Calculated properties

compound	system	functional	remark	result
aqueous hydrolysis of the Si-N bond of Si(NH$_2$)$_3$-N(SiH$_3$)$_2$ (Si3N4 cluster model) assisted by F⁻	3 further explicit waters, etchant at 1 mol/L, associative path	ωB97M-V/SMD//B3LYP-D4	this method missed its lab check	reactant complex (RC) electronic energy relative to infinitely separated reactants -45.9 kJ mol⁻¹; E$_{el}$(TS1) − E$_{el}$(separated reactants) for Si–O bond formation with 2 H transfers 33.6 kJ mol⁻¹; ΔE$_{elec}$ of the intermediate (adduct) vs. separated reactants -70.6 kJ mol⁻¹; relative electronic energy of TS2 (Si–N scission with 2 H transfers, separated reactants = 0) 14.0 kJ mol⁻¹; ΔE$_{elec}$ of the product complex vs. separated reactants -90.5 kJ mol⁻¹
H$_3$PO$_4$-assisted hydrolysis of the Si-O bond in SiF$_3$-OB(OH)$_2$ (a borosilicate glass cluster model) in aqueous solution	3 further explicit waters, etchant at 1 mol/L, associative path	ωB97M-V/SMD//B3LYP-D4	this method missed its lab check	reactant complex (RC) electronic energy relative to infinitely separated reactants -42.7 kJ mol⁻¹; electronic energy of TS1 (Si–O bond formation) relative to the isolated reactants -38.1 kJ mol⁻¹; first-intermediate (adduct) electronic energy relative to the free reactants -47.0 kJ mol⁻¹; ΔE(TS2, H transfer) relative to separated reactants -41.0 kJ mol⁻¹; electronic energy of the second reaction intermediate (adduct) measured from the reactants at infinite separation -55.0 kJ mol⁻¹; electronic energy of the hydrogen-transfer transition state (TS3) referenced to the infinitely separated reactants -29.1 kJ mol⁻¹
aqueous cleavage of the Si-Si bond of Si(OH)-Si across the dimer of a nine-atom cage cut from Si(100) and capped with H (a cluster model of silicon) by HF	3 further explicit waters, etchant at 1 mol/L, associative path	ωB97M-V/SMD//B3LYP-D4	this method missed its lab check	reactant complex (RC) electronic energy relative to infinitely separated reactants -32.8 kJ mol⁻¹; E$_{el}$(TS1) − E$_{el}$(separated reactants) for Si–F bond formation with 2 H transfers -2.5 kJ mol⁻¹; first-intermediate (adduct) electronic energy relative to the free reactants -8.0 kJ mol⁻¹; relative electronic energy of TS2 (Si–Si scission, separated reactants = 0) 0.5 kJ mol⁻¹; electronic energy change from the isolated reactants to the second intermediate (bond cleaved, center bearing a new group) -3.5 kJ mol⁻¹; ΔE$_{elec}$ of the third TS (2 H transfers) relative to the isolated reactants 14.6 kJ mol⁻¹
the aqueous oxidation of the Ge-Si bond of GeH2(SiH3)-SiH3 (a cluster model of SiGe) by H2O2 with NH3	3 further explicit waters, etchant at 1 mol/L, its parts already together, multistep oxidation	ωB97M-V/SMD//B3LYP-D4	this method missed its lab check	reactant complex (RC) electronic energy relative to infinitely separated reactants -25.3 kJ mol⁻¹; electronic energy of TS1 (Si–O bond formation) relative to the isolated reactants -3.1 kJ mol⁻¹; electronic energy of the first intermediate relative to the separated reactants (with the bond whole) -15.6 kJ/mol; electronic energy of TS2 (Ge-Si bond cleavage) relative to the separated reactants 15.2 kJ mol⁻¹; electronic energy of the second intermediate relative to the separated reactants (with the bond broken and nothing in its place) -7.8 kJ/mol; ΔE$_{elec}$ of the product complex vs. separated reactants -453.3 kJ mol⁻¹
aqueous-phase splitting by the OH⁻ ion of the In–N linkage in the [In(OH)$_3$–NH$_2$]⁻ cluster representing InN at high pH	3 further explicit waters, etchant at 1 mol/L, hydrolysis	ωB97M-V/SMD//B3LYP-D4	this method missed its lab check; continuum solvation is poor at so high a charge; includes the metal's uptake of water; the metal may hold too few waters	reactant complex (RC) electronic energy relative to infinitely separated reactants -116.8 kJ mol⁻¹; relative electronic energy of the In–N cleavage transition state (separated reactants as zero) -92.6 kJ mol⁻¹; ΔE$_{elec}$ of the product complex vs. separated reactants -105.9 kJ mol⁻¹
aqueous cleavage of the Al-O bond of Al(OH)2(H2O)-OSi(OH)3 (a cluster model of a silicate of Al) by HF2⁻ with NH4⁺	3 further explicit waters, etchant at 1 mol/L, its parts already together, a path on which the metal first binds the new group	ωB97M-V/SMD//B3LYP-D4	this method missed its lab check; includes the metal's uptake of water; the metal may hold too few waters; forms with a further bridge, which can be much lower, were left out	reactant complex (RC) electronic energy relative to infinitely separated reactants -86.4 kJ mol⁻¹; electronic energy of the first saddle point (Al–F bond making with H transfer) relative to the separated-reactant asymptote -70.6 kJ mol⁻¹; ΔE$_{elec}$(separated reactants → IM1, bond unbroken, new metal-bound group other than H2O) -130.8 kJ mol⁻¹; electronic energy of TS2 (Al–F bond formation) relative to separated reactants -106.1 kJ mol⁻¹; relative electronic energy of intermediate 2 with the bond uncleaved and a new ligand other than water at the metal center (separated reactants = 0) -163.2 kJ mol⁻¹; electronic energy of the hydrogen-transfer transition state (TS3) referenced to the infinitely separated reactants -105.2 kJ mol⁻¹
aqueous reaction of water with Si(NHSiH$_3$)$_3$-NH$_2$ (a model cluster for silicon nitride) that breaks the Si–N bond with the help of H$_2$PO$_4$⁻	3 further explicit waters, etchant at 1 mol/L, associative path	ωB97M-V/SMD//B3LYP-D4	this method missed its lab check	reactant complex (RC) electronic energy relative to infinitely separated reactants -44.8 kJ mol⁻¹; electronic energy of the first saddle point (Si–O bond making with H transfer) relative to the separated-reactant asymptote -20.6 kJ mol⁻¹; ΔE$_{elec}$ of the intermediate (adduct) vs. separated reactants -68.2 kJ mol⁻¹; electronic energy of TS2 (Si-N bond cleavage) relative to the separated reactants -60.1 kJ mol⁻¹; ΔE$_{elec}$ of the product complex vs. separated reactants -110.0 kJ mol⁻¹
wet-etch step in which aqueous NH$_2$O⁻ cleaves the Ge-H bond of the Ge cluster model GeH(GeH$_3$)$_2$-H	3 further explicit waters, etchant at 1 mol/L, direct path with no adduct	ωB97M-V/SMD//B3LYP-D4	this method missed its lab check	reactant complex (RC) electronic energy relative to infinitely separated reactants -25.9 kJ mol⁻¹; electronic energy of the transition state relative to the separated reactants (Ge-O forms, Ge-H breaks and 2 H transfers) 80.9 kJ/mol; ΔE$_{elec}$ of the product complex vs. separated reactants -8.7 kJ mol⁻¹
Si-Br scission by OH⁻ (aq., Si(SiH$_3$)$_3$-Br cluster for post-halogen-etch Si)	3 further explicit waters, etchant at 1 mol/L, direct path with no adduct	ωB97M-V/SMD//B3LYP-D4	this method missed its lab check	reactant complex (RC) electronic energy relative to infinitely separated reactants -27.4 kJ mol⁻¹; ΔE$_{elec}$ of the product complex vs. separated reactants -156.1 kJ mol⁻¹
breaking of the Ti-O bond in a cluster model of TiO$_2$, Ti(OH)$_2$F-OTi(OH)$_3$, on reaction with HCl in the aqueous phase	3 further explicit waters, etchant at 1 mol/L, its parts already together, a path on which the metal first binds the new group	ωB97M-V/SMD//B3LYP-D4	this method missed its lab check; includes the metal's uptake of water; the metal may hold too few waters; forms with a further bridge, which can be much lower, were left out	reactant complex (RC) electronic energy relative to infinitely separated reactants -91.6 kJ mol⁻¹; electronic energy of TS1 (Ti–Cl bond formation) relative to the isolated reactants -54.8 kJ mol⁻¹; ΔE$_{elec}$(separated reactants → IM1, bond unbroken, new metal-bound group other than H2O) -93.4 kJ mol⁻¹; ΔE(TS2, H transfer) relative to separated reactants -58.3 kJ mol⁻¹; relative electronic energy of intermediate 2 with the bond uncleaved and a new ligand other than water at the metal center (separated reactants = 0) -72.4 kJ mol⁻¹; electronic energy of TS3 (Ti-O bond cleavage) relative to the separated reactants -68.6 kJ mol⁻¹
Si-O bond-breaking step in wet etching of Zr silicate by aqueous HF plus H$_3$O⁺ (cluster model Si(OH)$_3$-OZr(OH)$_3$)	3 further explicit waters, etchant at 1 mol/L, its parts already together, associative path	ωB97M-V/SMD//B3LYP-D4	this method missed its lab check; includes the metal's uptake of water; the metal may hold too few waters; forms with a further bridge, which can be much lower, were left out	reactant complex (RC) electronic energy relative to infinitely separated reactants -174.1 kJ mol⁻¹; electronic energy of TS1 (Si–F bond formation) relative to the isolated reactants -142.9 kJ mol⁻¹; first-intermediate (adduct) electronic energy relative to the free reactants -161.5 kJ mol⁻¹; ΔE$_{elec}$ of transition state TS2 (3-fold H transfer) vs. separated reactants -122.6 kJ mol⁻¹; electronic energy of the second reaction intermediate (adduct) measured from the reactants at infinite separation -168.6 kJ mol⁻¹; electronic energy of TS3 (Si-O bond cleavage) relative to the separated reactants -143.0 kJ mol⁻¹
In–N bond cleavage in In(OH)$_2$(H$_2$O)-NHIn(OH)$_2$(H$_2$O) (a cluster model of InN) by OH⁻ in aqueous solution	3 further explicit waters, etchant at 1 mol/L, hydrolysis	ωB97M-V/SMD//B3LYP-D4	this method missed its lab check; includes the metal's uptake of water; the metal may hold too few waters; forms with a further bridge, which can be much lower, were left out	reactant complex (RC) electronic energy relative to infinitely separated reactants -134.3 kJ mol⁻¹; relative electronic energy of the In–N cleavage transition state (separated reactants as zero) -71.8 kJ mol⁻¹; ΔE$_{elec}$ of the product complex vs. separated reactants -136.4 kJ mol⁻¹
aqueous cleavage of the Si-O bond of Si(CH3)2(CH2OC(O)(C(CH3)(=CH2)))-OCH2CH3 by acid hydrolysis with H3O⁺	3 further explicit waters, etchant at 1 mol/L, associative path	ωB97M-V/SMD//B3LYP-D4	this method missed its lab check	reactant complex (RC) electronic energy relative to infinitely separated reactants -53.9 kJ mol⁻¹; electronic energy of the first saddle point (Si–O bond making with H transfer) relative to the separated-reactant asymptote -11.1 kJ mol⁻¹; ΔE$_{elec}$ of the intermediate (adduct) vs. separated reactants -27.7 kJ mol⁻¹; relative electronic energy of transition state 2 (Si-O scission and H transfer, separated reactants as zero) 3.2 kJ mol⁻¹; ΔE$_{elec}$ of the product complex vs. separated reactants -54.2 kJ mol⁻¹
Ga–N bond cleavage in Ga(OH)$_2$(H$_2$O)-NHGa(OH)$_2$(H$_2$O) (a cluster model of GaN) by OH⁻ in aqueous solution	3 further explicit waters, etchant at 1 mol/L, hydrolysis	ωB97M-V/SMD//B3LYP-D4	this method missed its lab check; includes the metal's uptake of water; the metal may hold too few waters; forms with a further bridge, which can be much lower, were left out	reactant complex (RC) electronic energy relative to infinitely separated reactants -143.8 kJ mol⁻¹; relative electronic energy of the Ga–N cleavage transition state (separated reactants as zero) -73.6 kJ mol⁻¹; ΔE$_{elec}$ of the product complex vs. separated reactants -143.8 kJ mol⁻¹
aqueous cleavage of the Si-O bond of SiF-O at a corner of the cage Si4O6, whose other corners bear H (a cluster model of SiO2) by HF with H3O⁺	3 further explicit waters, etchant at 1 mol/L, its parts already together, associative path	ωB97M-V/SMD//B3LYP-D4	this method missed its lab check	reactant complex (RC) electronic energy relative to infinitely separated reactants -23.3 kJ mol⁻¹; electronic energy of the first saddle point (Si–F bond making with H transfer) relative to the separated-reactant asymptote -14.1 kJ mol⁻¹; ΔE$_{elec}$ of the intermediate (adduct) vs. separated reactants -46.6 kJ mol⁻¹; relative electronic energy of transition state 2 (Si-O scission and H transfer, separated reactants as zero) -41.3 kJ mol⁻¹; ΔE$_{elec}$ of the product complex vs. separated reactants -116.1 kJ mol⁻¹
the aqueous cleavage of the Si-H bond of Si(SiH3)3-H (a cluster model of silicon) by water	3 further explicit waters, in pure water, associative path	ωB97M-V/SMD//B3LYP-D4	this method missed its lab check	reactant complex (RC) electronic energy relative to infinitely separated reactants -18.7 kJ mol⁻¹; E$_{el}$(TS1) − E$_{el}$(separated reactants) for Si–O bond formation with 2 H transfers 81.8 kJ mol⁻¹; ΔE$_{elec}$ of the intermediate (adduct) vs. separated reactants 79.5 kJ mol⁻¹; electronic energy of the second transition state relative to the separated reactants (Si-H breaks and 2 H transfers) 109.7 kJ/mol; ΔE$_{elec}$ of the product complex vs. separated reactants -38.5 kJ mol⁻¹